intermetallic RuAl in Pm-3m, no. 221, argon atoms randomly occupying ruthenium lattice sites, 2.8 defects per 100 lattice sites, i.e. 6% of the Ru sublattice by DFT-PBEsol → typical Ar–Ar nearest-neighbor distance 5.08 angstrom, typical separation of Ar from its nearest Ru neighbour 2.85 angstrom, typical separation of Ar from its nearest Al neighbour 2.70 angstrom, typical Ru–Ru nearest-neighbor distance 2.94 angstrom, typical separation of Ru from its nearest Al neighbour 2.52 angstrom, typical Al–Al nearest-neighbor distance 2.86 angstrom
a-InZnO (In:Zn = 2:1), O atom (neighbours In at 2.14 Å (which has 5 O), In at 2.17 Å (6 O), In at 2.19 Å (5 O), In at 2.25 Å (5 O); 2.91 Å from the defect) at an O vacancy (charge +2; the missing O was bonded to 2 In and 2 Zn; nearest metals Zn at 2.0 Å, In at 2.2 Å, Zn at 2.3 Å, In at 2.4 Å and In at 3.6 Å) by HSE06 on r2SCAN geometries (remark: such values missed their lab check; a learned potential made the glass; includes a lasting rearrangement of the glass; the sign means little, as η is near 1) → C_Q(¹⁷O) 2.76 MHz, η (EFG) 0.94
gas-phase ion-pair formation e⁻ + ZrCl(NMe2)2 → ZrCl(NMe2)⁻ + NMe2⁺ (rearranged) + e⁻ by ωB97M-V//ωB97X-D3(BJ) (remark: not checked against measurements) → thermochemical threshold E<sub>th</sub>(0 K) 8.86 eV
a single Zr adatom on bare MgO(100) by transition-state theory on PBEsol with r2SCAN+rVV10's prefactor (remark: the same calculation in r2SCAN+rVV10 missed its lab check on barriers; functionals disagree on its spin) → site-to-site jump frequency per path along the easiest direction at 25 °C 3.2 s⁻¹, site-to-site jump frequency per path along the easiest direction at 100 °C 760 s⁻¹, site-to-site jump frequency per path along the easiest direction at 250 °C 390000 s⁻¹, site-to-site jump frequency per path along the easiest direction at 400 °C 1.2e+07 s⁻¹
the aqueous cleavage of the Ga-O bond of Ga(OH)F(H2O)-OGa(OH)2(H2O) (a cluster model of Ga2O3) by acid hydrolysis with H3O⁺, 3 further explicit waters, etchant at 1 mol/L, hydrolysis by LC-ωPBE-D3(BJ)/SMD//B3LYP-D4 (remark: this method missed its lab check; the change with temperature is unreliable; the metal has fewer neighbors than in many solids, so may react far more easily than its film; the metal may hold too few waters; ωB97M-V's barriers on metals are below measured ones; forms with a further bridge, which can be much lower, were left out) → base-10 logarithm of the per-bond Eyring rate in s⁻¹ at 80 °C and an etchant concentration of 1 mol L⁻¹ 5.0, base-10 logarithm of the per-bond Eyring rate in s⁻¹ at 160 °C and an etchant concentration of 1 mol L⁻¹ 5.8
hydroxylated (-111) facet of m-HfO<sub>2</sub> bearing 2.3 terminal and 2.3 bridging OH groups plus 2.3 adsorbed H<sub>2</sub>O per nm², C atom (bonded to O and 2 C; one of 2 alike) of intact adsorbed acetylacetone (enol), adsorbed at an areal density of 0.76/nm² by r2SCAN on r2SCAN+rVV10 geometries (remark: at best metastable, as a reacted form is lower; less sure, as electrons probably drifted into a level that the hole pulls down) → Bader atomic charge q(C) in the core-hole final state, hole charge counted -0.31 e, adsorbate's uptake of Bader electrons in response to core ionisation (overstates the charge transfer) 0.31
a-InZnO (In:Zn = 5:1), O atom (bonded to 3 In and 1 Zn at 1.99 to 2.29 Å), defect-free, melt-quenched sample 4 by r2SCAN with semicore states (remark: such values missed their lab check; a learned potential made the glass; the sign means little, as η is near 1) → C_Q(¹⁷O) 2.42 MHz
rutile (TiO<sub>2</sub>), Ti-site Ni (Ni<sub>Ti</sub>), total spin moment of 2 μB in the +2 charge state and 1 μB in the +1 charge state by HISS (remark: the same atoms are lower as another defect; the spin is unsure; one charge is never the lowest (negative U); depends on the cell's size; the host itself traps this carrier about as well; this method missed its lab check) → E(2+/1+) - E<sub>VBM</sub> 0.93 eV, E<sub>CBM</sub> - E(2+/1+) 3.22 eV
Si-I, Re interstitial (Re<sub>i</sub>), charge 0, spin 1/2, about D2 symmetry, nucleus: Si with 4 Si at 2.35 to 2.39 Å and 1 Re at 2.72 Å, 2.72 Å from the atom with the most spin, mean of 2 alike, the higher in axial coupling's size of 2 such by PBEsol on HSE06 geometries (remark: not a gapped ground state in this method; rough, as it's sensitive to the k-mesh; the isotropic part lacks core polarization) → A<sub>iso</sub>(²⁹Si) 4.05 MHz, ²⁹Si anisotropic HFCC A<sub>aniso</sub> (A∥ = A<sub>iso</sub> + 2A_aniso) -0.11 MHz
a-GaZnO (Ga:Zn = 1:2), O atom (neighbours Ga at 1.83 Å (which has 4 O), Ga at 1.84 Å (4 O), Zn at 1.97 Å (4 O)), undefected host, quenched structure no. 2, broadening width 1 eV, energies corrected to reproduce the experimental peak in ZnO by LAK with a full core hole on r2SCAN geometries (remark: such values missed their lab check; a learned potential made the glass) → O K-edge absorption onset at a cross section of 0.25 Mb 532.70 eV, intensity-weighted mean energy of the O K-edge absorption (528–548 eV) 538.91 eV, 1st peak energy in O K-XANES (of 4 peaks) 535.5 eV, O K-edge XAS peak position (peak 2 of 4) 537.1 eV, E<sub>peak</sub> (O K-edge absorption, peak 3 of 4) 541.2 eV, oxygen K-edge absorption peak energy (4th of 4 peaks) 544.8 eV
α-quartz SiO<sub>2</sub>(0001) with 9.7 geminal silanols per nm², Cl-substituted at 9.7 OH sites per nm², one impact of a neutral 25 eV Ar atom, normal incidence aimed 1.93 Å from Cl and 0.54 Å from O, these being 0.7 Å above and 1.4 Å below the top respectively, slab at 0 K, at F<sub>max</sub> on the projectile by r2SCAN molecular dynamics (remark: the total energy wasn't well conserved; one trajectory, not a mean) → kinetic energy of the projectile 9.57 eV
an interstitial N2 molecule in amorphous In-Ga-Zn oxide (In:Ga:Zn = 1:1:4), mean over sites beside voids by HSE06 (relaxed in HSE06) (remark: a learned potential made the glass; not checked against measurements; a lower hop is often missed; one hop doesn't show how mobile it is) → barrier height of the easiest single hop of N<sub>2</sub> to a new site, charge state 0 1.79 eV
reaction HfBr* + H* → Hf* + HBr* on Si-terminated HfSi(210) (axes b < c < a) by r2SCAN+rVV10//rev-vdW-DF2 (remark: this method puts whole depositions too far uphill) → surface reaction energy ΔE, each adsorbate in its own cell 2.67 eV
bare (010)-oriented β-Ga<sub>2</sub>O<sub>3</sub> surface, band of the Hf-Cl stretch of Cl bonded to Hf (one mode per cell) at the reacting site after the step HfCl4 → HfCl3* + Cl*, 1.4 nm² supercell by DFT-PBEsol (remark: other bonds also changed, which the equation doesn't show; the product may have lower forms) → average length of the stretching bonds 2.306 angstrom
PSG with a 1:8 P:Si atomic ratio (modeled as Si<sub>32</sub>P<sub>4</sub>O<sub>74</sub>), reaction P-O + H2S → P-SH + H-O of one molecule with one P-O bond, P–O scission at a site chosen as representative, 1.55 Å bond, target P bound to 4 O, leaving-group O shared by 1 P and 1 Si with a bridging angle of 152° by r2SCAN+rVV10 (remark: not checked against measurements; the glass is a bond-switching model) → energy of the pre-reaction complex relative to the gas-phase molecule and the bare glass -0.02 eV
vanadium nitride (V<sub>2</sub>N) in P-31m, no. 162, Ge diffusion via vacancies, substituting for V, as a complex with a vacant V site by RPBE on r2SCAN geometries (remark: not checked against measurements; activation energies built on it missed their lab check) → activation energy for migration within the (001) plane 3.12 eV, E<sub>m</sub> (3D), upper bound 3.14 eV, highest saddle-point energy for solute jumps, relative to the most stable solute–vacancy pair 3.12 eV
reaction 2 Ni(PF3)4(g) + 3/2 [AlCl3]2(g) + 9/2 H2(g) → Ni2Al3(s) + 8 PF3(g) + 9 HCl(g) by ωB97M-V with measured sublimation enthalpies and rev-vdW-DF2's formation energy of the solid (remark: this method missed its lab check) → reaction enthalpy at 298 K 10.40 eV
1,3-cyclohexadiene on the Rh(111) surface with 7.9 CO/nm² preadsorbed, 1.01 nm² cell, chd: 1,3-cyclohexadiene by RPBE//rev-vdW-DF2 (remark: the same calculation in rev-vdW-DF2 missed its lab check on clean surfaces) → E<sub>ads</sub> (negative if bound) 0.95 eV, ΔE<sub>ads</sub> relative to the clean surface (positive = weaker adsorption) 1.65 eV
Al<sub>8</sub>SbAs<sub>7</sub> in F-43m, no. 216, Li interstitial (Li<sub>i</sub>), chemically ordered alloy by DD-RSH-CAM (remark: a lower state may be missing; this method missed its lab check) → upper limit of the stable charge-state range 1 e, lower limit of the stable charge states 0.00 e
4H-SiC, B–S defect pair (B<sub>Si</sub>–S<sub>C</sub>), 4H polytype, charge 0, spin 1/2, on the hexagonal site of C and the hexagonal site of Si, about Cs symmetry, nucleus: Si with 4 C at 1.88 to 1.89 Å, 3.1 Å from the atom with the most spin, mean of 2 alike by r2SCAN on HSE06 geometries (remark: the cell is far too small for this state; sensitive to the k-mesh; rough, as it's sensitive to the k-mesh; the isotropic part lacks core polarization) → A<sub>iso</sub>(²⁹Si) -26.2 MHz, ²⁹Si anisotropic HFCC A<sub>aniso</sub> (A∥ = A<sub>iso</sub> + 2A_aniso) -1.58 MHz
diamond (C), substitutional Sc (Sc<sub>C</sub>), charge 0, spin 1/2, about Cs symmetry, nucleus: Sc with 12 C at 1.86 to 2.64 Å, part of the defect, 1.86 Å from the atom with the most spin by DFT-HSE06 (remark: transition-metal guests' couplings missed their lab check; the orbital term is left out, and may be large) → isotropic component of the ⁴⁵Sc hyperfine interaction -12.1 MHz, (A<sub>∥</sub> − a<sub>iso</sub>)/2 for the ⁴⁵Sc nucleus 66.2 MHz
vapor-phase oxidative addition (OA) step Ir(CH<sub>2</sub>CHCH<sub>2</sub>)(CO)<sub>2</sub> + SiH<sub>4</sub> → IrH(CH<sub>2</sub>CHCH<sub>2</sub>)(SiH<sub>3</sub>)(CO)<sub>2</sub> by transition-state theory with Eckart tunneling on ωB97M-V//ωB97X-D3(BJ) (remark: this method missed its lab check on rates; overstated, as the saddle lies below the reactants; may be far slower at low pressure) → common logarithm of the high-pressure limiting rate coefficient in cm³ molecule⁻¹ s⁻¹ at 100 °C -13.1, common logarithm of the high-pressure limiting rate coefficient in cm³ molecule⁻¹ s⁻¹ at 200 °C -13.0, common logarithm of the high-pressure limiting rate coefficient in cm³ molecule⁻¹ s⁻¹ at 300 °C -12.9, common logarithm of the high-pressure limiting rate coefficient in cm³ molecule⁻¹ s⁻¹ at 400 °C -12.8
amorphous oxide with a metal composition of In:Ga:Zn = 4:1:1, O atom (bonded to 2 In and 2 Ga at 1.87 to 2.26 Å), defect-free, melt-quenched sample 5 by r2SCAN with semicore states (remark: such values missed their lab check; a learned potential made the glass; the sign means little, as η is near 1) → C_Q(¹⁷O) -0.93 MHz
a-GaZnO (Ga:Zn = 5:1), Zn atom (bonded to 4 O; 2.71 Å from the defect) at an O vacancy holding two H (charge 0; as two H on metals; the missing O was bonded to 3 Ga; nearest metals Ga at 1.7 Å, Ga at 1.9 Å, Ga at 2.1 Å, Zn at 2.9 Å and Ga at 3.0 Å) by DFT-r2SCAN (remark: not checked against measurements; a learned potential made the glass; with the core hole its sign may differ) → Zn 1s binding energy shift in the initial-state approximation, relative to the Zn mean in the pristine film 0.07 eV, initial-state Zn 1s core-level shift (CLS) from the same atom's binding energy in the pristine structure 0.01 eV